First-principles data

Calculations on the recoil ejection of HfF5 from the surface of rearranged form of amorphous HfO2 with F, then modified (O replaced by 2 F: 3.3 per nm²) (kick along the outward normal to the group HfF5 as a whole with ligands that it shared with its neighbours, which has 1 Hf-O, 1 Hf-F and 4 F-Hf bonds to the surface and whose Hf lies 2.21 Å below the highest atom, 1.19 nm² cell at 0 K) with r2SCAN+rVV10 on r2SCAN geometries (remark: not checked against measurements; a learned potential made the glass) yield an unrelaxed removal energy of neutral HfF5 (all atoms fixed) of 15.12 eV.
Calculations on the recoil ejection of F from the surface of initially bare Si(100), with buckled dimers (p(2×2)), then modified (added F: 16.9 per nm²) (kick along the outward normal to the F atom, which has 1 F-Si bond to the surface and is outermost, 1.18 nm² cell at 0 K) with r2SCAN+rVV10 on r2SCAN geometries (remark: the same calculation in r2SCAN missed its lab check on differences between elements' cohesive energies) yield a ΔE for removal of neutral F to infinity (all atoms frozen) of 6.75 eV.